Computed values

Q: What does DFT (r2SCAN) give for In substituting for Sn in SnGeN2 (space group Ima2) (1 in 8)?
A: The a-axis lattice constant is 5.655 Å, the b-axis length is 7.737 Å, the c lattice constant is 5.076 Å, the average nearest-neighbor distance at the 3-coordinate dopant site is 2.308 Å and the lattice volume change on a per-atom basis is -0.424 %.

Q: What does SevenNet-0 (machine-learned potential) give for MoPZr (space group #189)?
A: The atomic volume is 16.2 Å3/atom.

Q: What does DFT-PBE give for Ag2AlGaTe4 (space group #82)?
A: The atomic volume is 31.5 Å3/atom.

Q: What does Stillinger-Weber (force field) give for Cd4SSeTe2 (space group #160)?
A: The G_Hill is 25.10 GPa, the VRH-averaged elastic modulus E is 64.15 GPa, the C11 is 81.96 GPa, the C12 is 31.10 GPa, the C13 is 29.35 GPa and the C33 is 90.27 GPa.

Task: estimate the DFT-PBE result for BiNa2SbSe4 (space group #74).
Answer: average distance from Sb to its 6 nearest neighbors 2.922 Å

Q: What does DFT-PBEsol give for a C_i⁰ center in CNZr2 (space group #123) (32-atom cell, from the pure elements)?
A: The defect formation energy is 4.34 eV.

Q: What does SCAN give for a Vac_O⁰ center (site 4 of 4) in ordered Zr0.25Hf0.75O2 (space group #47) (24-atom cell, from the pure elements) (remark: doubtful: it includes the strain energy of another functional's geometry)?
A: The defect formation energy is 7.51 eV.

Q: What does rev-vdW-DF2 give for a 2D form of HfNbS4 (space group #10) (2 layers)?
A: The E_vac − EF is 5.70 eV.

Task: estimate the DFT-PBEsol result for Ge2Si2TiZr (space group #5).
Answer: density of electronic states g(E) within roughly 0.4 eV on either side of the Fermi level 0.357 states/eV per atom

Task: estimate the DFT-PBE result for the (100) surface of Y2Si3N4O3 (space group P-421m) (7.6 Å film).
Answer: E_vac − E_CBM 2.99 eV

Task: estimate the optB88-vdW result for Ag3Cd2Mg (space group #164) (remark: doubtful: it includes the strain energy of another functional's geometry).
Answer: alloy formation enthalpy from the Pm-3m parent compounds MgAg and CdAg -10.38 meV per atom

Q: What does DFT-PBE give for a Vac_N⁰ center (site 5 of 8) in GeN4Si2 (space group #6) (28-atom cell)?
A: The average nearest-neighbor outward relaxation at the defect site is -0.051 Å and the greatest distance moved by any host atom is 0.106 Å.

Q: What does DFT-PBE give for a (001)-oriented surface of fcc Ag (6.2 Å film)?
A: The specific surface energy is 0.84 J/m².
Experiment gives Ag (Fm-3m) a mean surface energy of 1.14 J/m².

Task: estimate the RPBE result for the (110) surface of TiCoCuAl (space group P4mm) (9.9 Å film).
Answer: specific surface energy 1.66 J/m²

Q: What does DFT-PBEsol give for the (001) surface of rock-salt TiC (space group Fm-3m) (17.2 Å film)?
A: The avg. NN distance rNN is 2.119 Å, the slab thickness between the outermost nuclei is 15.13 Å and the shortest interatomic distance d_min is 2.065 Å.

Task: estimate the DFT-PBEsol result for a (010)-oriented surface of As2CdRbY (space group #36) (15.0 Å film).
Answer: calculated lowest direct bandgap 0.384 eV

Task: estimate the DFT (LDA) result for NiPd (space group #166).
Answer: density of electronic states g(E) within roughly 0.4 eV on either side of the Fermi level 1.463 states/eV per atom, spin polarization ratio near the Fermi energy -58.46 % and largest local spin magnetic moment μ_spin 0.816 Bohr magnetons

Task: estimate the DFT (r2SCAN) result for a (100)-oriented surface of ordered Sn0.25Si0.75 (space group #51) (7.9 Å film, hydrogen-capped) (remark: doubtful: it includes the strain energy of another functional's geometry).
Answer: γ (relative to bulk and molecular H2) 0.100 J/m²

Q: What does DFT (r2SCAN) give for a Vac_Au⁰ center in AuNa2Sn (space group #216) (32-atom cell, from the pure elements) (remark: doubtful: it includes the strain energy of another functional's geometry)?
A: The defect formation energy is 1.66 eV.

Task: estimate the DFT-PBE result for the (11-20) surface of PtAg (space group P-6m2) (5.6 Å film).
Answer: avg. NN distance rNN 2.691 Å, slab thickness between the outermost nuclei 4.390 Å and shortest interatomic distance d_min 2.572 Å

Q: What does HSE06@PBE give for ZrOS (space group P213)?
A: The calculated bandgap is 3.78 eV.

Q: What does DFT-PBEsol give for GePd3Si3Ti (space group #6)?
A: The average distance from Pd to its 10 nearest neighbors is 2.717 Å.

Q: What does DFT-PBE give for a (001)-oriented surface of NaCl-type CHf (18.4 Å film)?
A: The calculated bandgap is 0.00 eV.

Task: estimate the WC result for BrCl2Li3 (space group #71).
Answer: calculated bandgap 5.37 eV